DFT results

| Crystal | Space group | Method | Average volume per atom [Å^3/atom] |
|---|---|---|---|
| Cs4RbKAs2 | P-6m2, No. 187 | PBEsol | 43 |